Within r2SCAN+U, MnF4 [I41/a] (temperature: 300) is found to have a four-phonon scattering fraction for heat-carrying modes at 300 K from the Boltzmann transport equation with r2SCAN+U of 17 % and a Λ50 (r2SCAN+U phonon BTE, 300 K) of 25.9 nm.
Within r2SCAN+U, Na2MgNi3O8 [C2/m] is found to have a four-phonon scattering fraction for heat-carrying modes at 300 K from the Boltzmann transport equation with r2SCAN+U of 14 %, a lattice thermal conductivity along the most conductive direction at 300 K (BTE, r2SCAN+U) of 14.61 W/(m K), a Λ50 (r2SCAN+U phonon BTE, 300 K) of 21.1 nm and an orientation-averaged κph at 300 K with all elements monoisotopic (Boltzmann transport, r2SCAN with a Hubbard U correction) of 10.91 W/(m K).
Within r2SCAN+U, delafossite AgCoO2 [R-3m] (temperature: 300) is found to have a four-phonon scattering fraction for heat-carrying modes at 300 K from the Boltzmann transport equation with r2SCAN+U of 10 % and a Λ50 (r2SCAN+U phonon BTE, 300 K) of 101.3 nm.
Co2CaO4 [P21/m, #11] (temperature: 300) was studied in r2SCAN+U, where its four-phonon scattering fraction for heat-carrying modes at 300 K from the Boltzmann transport equation with r2SCAN+U equals 3 % and its Λ50 (r2SCAN+U phonon BTE, 300 K) equals 55.1 nm.